DFT results

(10-12) BaP2N4 surface (P6322, #182) by r2SCAN+rVV10 (remark: about 0.3 eV less on a face of like energy; a learned potential puts a cut that couldn't be used 0.35 J/m² lower) → IE (semilocal DFT) 5.10 eV, electron affinity Eea calculated with a semilocal XC functional 1.90 eV